compound	space group	case	functional	remark	surface formation energy [J/m²]
Fe2Ni	P-3m1	(10-10) surface, 16.8 Å film	MEAM (force field)	-	2.35
Mg3Au(0001) surface	P63/mmc	4.3 Å film	AM05	doubtful: it includes the strain energy of another functional's geometry	0.88